Calculated properties

formula & symmetry & method & remark & result \\
\hline
IrP$_2$O$_5$ & C2/c, #15 & r2SCAN+rVV10 & the magnetic order is undecided & highest magnetic moment on any atom 0.31 Bohr magnetons; volume magnetization μ$_{0M}$ 0.00 T; magnitude of the spin polarisation P at the Fermi energy 0.00 %; ferromagnetic stabilization energy relative to the lowest competing magnetic order -2 meV per magnetic atom \\
Ag$_2$Cu(SO$_4$)F$_2$ & Cm, #8 & DFT-r2SCAN & the magnetic order is undecided & highest magnetic moment on any atom 0.72 Bohr magnetons; volume magnetization μ$_{0M}$ 0.09 T; ferromagnetic stabilization energy relative to the lowest competing magnetic order -4 meV per magnetic atom \\